Computed values

LAK on r2SCAN geometries predicts that an O atom (bonded to 4 In at 2.15 to 2.35 Å) in amorphous In-Zn-O with In:Zn = 5:1 (pristine, quenched model 6) (remark: such values missed their lab check; a learned potential made the glass) has a ¹⁷O C_Q of -1.72 MHz. r2SCAN with semicore states gives an O atom (bonded to 2 Ga and 2 Zn at 1.92 to 2.09 Å) in amorphous Ga-Zn-O with Ga:Zn = 2:1 (pristine, quenched model 5) (remark: such values missed their lab check; a learned potential made the glass) a ¹⁷O C_Q of -2.54 MHz. LAK on r2SCAN geometries predicts that an O atom (bonded to 2 In and 1 Ga at 1.88 to 2.15 Å) in amorphous In-Ga oxide (In:Ga = 2:1) (defect-free, quenched sample 6) (remark: such values missed their lab check; a learned potential made the glass) has a ¹⁷O C_Q of 2.95 MHz. r2SCAN predicts that an O atom (bonded to 1 In and 2 Ga; 3.38 Å from the defect) at an O vacancy (charge +2; the missing O was bonded to 1 In and 2 Ga; nearest metals Ga at 1.8 Å, In at 2.1 Å, Ga at 2.6 Å, Ga at 3.2 Å and In at 3.3 Å) in amorphous In-Ga-O with In:Ga = 1:2 (remark: such values missed their lab check; a learned potential made the glass; includes a lasting rearrangement of the glass) has a ¹⁷O C_Q of 5.34 MHz and an electric-field-gradient (EFG) asymmetry η of 0.20. r2SCAN with semicore states gives an O atom (bonded to 2 In and 2 Zn at 1.91 to 2.33 Å) in amorphous In-Ga-Zn oxide (In:Ga:Zn = 2:1:1) (defect-free, quenched sample 8) (remark: such values missed their lab check; a learned potential made the glass) a ¹⁷O C_Q of 3.19 MHz. r2SCAN predicts that an O atom (bonded to 2 In and 1 Ga; 2.66 Å from the defect) at an O vacancy holding one H (charge -1; as H on metal; the missing O was bonded to 1 In, 2 Ga and 1 Zn; nearest metals Ga at 1.8 Å, In at 1.9 Å, Ga at 2.3 Å, Zn at 2.3 Å and Ga at 3.5 Å) in In-Ga-Zn oxide (amorphous, 3:2:1 metal atomic ratio) (remark: such values missed their lab check; a learned potential made the glass; metals trap two of the electrons, and in HSE06 such forms are almost never as stable as charge +1) has a ¹⁷O C_Q of 5.22 MHz and an electric-field-gradient (EFG) asymmetry η of 0.61. r2SCAN with semicore states gives an O atom (bonded to 1 Ga and 3 Zn at 1.86 to 2.09 Å) in amorphous Ga-Zn-O with Ga:Zn = 1:2 (pristine, quenched model 4) (remark: such values missed their lab check; a learned potential made the glass) a ¹⁷O C_Q of -2.80 MHz. HSE06 on r2SCAN geometries predicts that an O atom (bonded to 1 In and 3 Zn; to 4 Zn without the defect; 2.71 Å from the defect) at an O vacancy holding one H (charge +1; as H on metal; the missing O was bonded to 1 Ga and 2 Zn; nearest metals Ga at 1.8 Å, Zn at 1.9 Å, Zn at 2.1 Å, Zn at 2.9 Å and Ga at 3.3 Å) in In-Ga-Zn oxide (amorphous, 2:1:3 metal atomic ratio) (remark: such values missed their lab check; a learned potential made the glass) has a ¹⁷O C_Q of 1.32 MHz. LAK on r2SCAN geometries predicts that an O atom (bonded to 1 In and 2 Ga; 2.61 Å from the defect) at an O vacancy holding one H (charge -1; as H on metal; the missing O was bonded to 3 Ga; nearest metals Ga at 1.6 Å, Ga at 1.7 Å, Ga at 2.1 Å, Ga at 3.4 Å and Ga at 3.5 Å) in In-Ga-Zn oxide (amorphous, 1:4:1 metal atomic ratio) (remark: such values missed their lab check; a learned potential made the glass; metals trap two of the electrons, and in HSE06 such forms are almost never as stable as charge +1) has a ¹⁷O C_Q of 4.70 MHz. LAK on r2SCAN geometries gives an O atom (bonded to 1 In, 1 Ga and 1 Zn at 1.83 to 2.17 Å) in amorphous In-Ga-Zn oxide (In:Ga:Zn = 1:3:2) (defect-free, quenched sample 6) (remark: such values missed their lab check; a learned potential made the glass) a ¹⁷O C_Q of 4.94 MHz. HSE06 on r2SCAN geometries predicts that an O atom (bonded to 3 Ga; 2.92 Å from the defect) at interstitial H (charge +1; as a hydroxyl; nearest metals Ga at 2.4 Å, Ga at 2.4 Å, Ga at 2.6 Å, Ga at 2.7 Å and Ga at 3.4 Å) in amorphous Ga2O3 (remark: such values missed their lab check; a learned potential made the glass) has a ¹⁷O C_Q of 5.77 MHz. LAK on r2SCAN geometries predicts that an O atom (bonded to 2 In and 1 Ga; 2.74 Å from the defect) at an O vacancy holding two H (charge 0; as two H on metals; the missing O was bonded to 1 In and 2 Ga; nearest metals Ga at 1.6 Å, Ga at 2.1 Å, In at 2.4 Å, Ga at 3.2 Å and Ga at 3.6 Å) in amorphous In-Ga-O with In:Ga = 1:5 (remark: such values missed their lab check; a learned potential made the glass) has a ¹⁷O C_Q of 4.03 MHz. LAK on r2SCAN geometries gives an O atom (bonded to 3 In; 3.91 Å from the defect) at an O vacancy holding one H (charge -1; as H on metal; the missing O was bonded to 3 In and 1 Ga; nearest metals In at 1.8 Å, Ga at 1.9 Å, In at 2.4 Å, In at 2.8 Å and In at 3.4 Å) in In-Ga-Zn oxide (amorphous, 10:1:1 metal atomic ratio) (remark: such values missed their lab check; a learned potential made the glass; it may ionize in a larger cell; metals trap two of the electrons, and in HSE06 such forms are almost never as stable as charge +1) a ¹⁷O C_Q of 4.89 MHz. r2SCAN gives an O atom (bonded to 1 Ga and 2 Zn; 3.36 Å from the defect) at an O vacancy holding one H (charge -1; as H on metal; the missing O was bonded to 1 Ga and 3 Zn; nearest metals Zn at 1.9 Å, Zn at 2.0 Å, Ga at 2.1 Å, Zn at 2.7 Å and Ga at 2.8 Å) in In-Ga-Zn oxide (amorphous, 1:3:6 metal atomic ratio) (remark: such values missed their lab check; a learned potential made the glass; metals trap two of the electrons, and in HSE06 such forms are almost never as stable as charge +1) a ¹⁷O C_Q of 4.84 MHz and an electric-field-gradient (EFG) asymmetry η of 0.10. LAK on r2SCAN geometries gives an O atom (bonded to 2 In and 2 Zn at 1.93 to 2.55 Å) in amorphous In-Zn-O with In:Zn = 1:3 (pristine, quenched model 7) (remark: such values missed their lab check; a learned potential made the glass) a ¹⁷O C_Q of -2.27 MHz. HSE06 on r2SCAN geometries gives an O atom (bonded to 2 In and 1 Zn; to 2 In and 2 Zn without the defect; 2.73 Å from the defect) at an O vacancy holding one H (charge -1; as H on metal; the missing O was bonded to 1 In, 1 Ga and 1 Zn; nearest metals Zn at 1.5 Å, In at 2.1 Å, Ga at 2.5 Å, Zn at 3.3 Å and Zn at 3.4 Å) in In-Ga-Zn oxide (amorphous, 5:1:3 metal atomic ratio) (remark: such values missed their lab check; a learned potential made the glass; it may ionize in a larger cell; metals trap two of the electrons, and in HSE06 such forms are almost never as stable as charge +1) a ¹⁷O C_Q of 6.09 MHz. LAK on r2SCAN geometries gives an O atom (bonded to 3 In; 3.15 Å from the defect) at an O vacancy with one H 2.5 Å away (charge -1; as H on metal; the missing O was bonded to 3 In; the metals nearest to the vacant site are In at 1.7 Å, In at 2.0 Å, In at 2.5 Å, In at 3.3 Å and In at 4.0 Å) in amorphous In2O3 (remark: such values missed their lab check; a learned potential made the glass; it may ionize in a larger cell; metals trap two of the electrons, and in HSE06 such forms are almost never as stable as charge +1) a ¹⁷O C_Q of 4.16 MHz. r2SCAN predicts that an O atom (bonded to 2 Ga and 1 Zn; to 2 Ga and 2 Zn without the defect; 2.52 Å from the defect) at interstitial H (charge -1; as H on metal; nearest metals Zn at 1.6 Å, Zn at 2.2 Å, Zn at 2.4 Å, Zn at 2.8 Å and Ga at 2.8 Å) in amorphous Ga-Zn-O with Ga:Zn = 1:1 (remark: such values missed their lab check; a learned potential made the glass; usually not the lowest form at this charge; includes a lasting rearrangement of the glass) has a ¹⁷O C_Q of 5.49 MHz and an electric-field-gradient (EFG) asymmetry η of 0.55. LAK on r2SCAN geometries gives an O atom (bonded to 2 In and 2 Zn; 2.87 Å from the defect) at an O vacancy (charge +2; the missing O was bonded to 4 In; nearest metals In at 2.3 Å, In at 2.4 Å, In at 2.4 Å, Zn at 2.8 Å and In at 3.3 Å) in amorphous In-Ga-Zn oxide (In:Ga:Zn = 1:1:2) (remark: such values missed their lab check; a learned potential made the glass; includes a lasting rearrangement of the glass) a ¹⁷O C_Q of -2.26 MHz. LAK on r2SCAN geometries predicts that an O atom (bonded to 4 In at 2.03 to 2.32 Å) in amorphous In-Zn-O with In:Zn = 1:1 (pristine, quenched model 6) (remark: such values missed their lab check; a learned potential made the glass) has a ¹⁷O C_Q of -4.27 MHz. r2SCAN gives an O atom (bonded to 1 In, 1 Ga and 1 Zn; to 2 In, 1 Ga and 1 Zn without the defect; 2.43 Å from the defect) at an O vacancy (charge 0; the missing O was bonded to 2 In and 1 Zn; nearest metals In at 1.9 Å, Zn at 2.3 Å, Zn at 2.6 Å, In at 2.7 Å and Zn at 3.2 Å) in In-Ga-Zn oxide (amorphous, 2:1:2 metal atomic ratio) (remark: such values missed their lab check; a learned potential made the glass; it may ionize in a larger cell) a ¹⁷O C_Q of 4.21 MHz and an electric-field-gradient (EFG) asymmetry η of 0.59. r2SCAN with semicore states gives an O atom (bonded to 2 In and 2 Ga at 1.89 to 2.27 Å) in amorphous In-Ga-O with In:Ga = 1:1 (pristine, quenched model 5) (remark: such values missed their lab check; a learned potential made the glass) a ¹⁷O C_Q of -3.16 MHz. r2SCAN predicts that an O atom (bonded to 3 In; 3.06 Å from the defect) at interstitial H (charge -1; as H on metal; nearest metals In at 1.8 Å, In at 2.2 Å, Zn at 2.4 Å, Ga at 3.1 Å and Ga at 3.3 Å) in amorphous InGaZnO4 (remark: such values missed their lab check; a learned potential made the glass; usually not the lowest form at this charge; includes a lasting rearrangement of the glass) has a ¹⁷O C_Q of 4.83 MHz and an electric-field-gradient (EFG) asymmetry η of 0.50. LAK on r2SCAN geometries gives an O atom (bonded to 4 In; to 3 In without the defect; 2.60 Å from the defect) at an O vacancy holding two H (charge 0; as two H on metals; the missing O was bonded to 4 In; nearest metals In at 1.9 Å, In at 2.1 Å, In at 2.4 Å, In at 2.6 Å and In at 3.4 Å) in amorphous In-Zn-O with In:Zn = 2:1 (remark: such values missed their lab check; a learned potential made the glass) a ¹⁷O C_Q of -3.24 MHz.